GaLuO (Pc, No. 7) by r2SCAN → net moment 0.00 μB per atom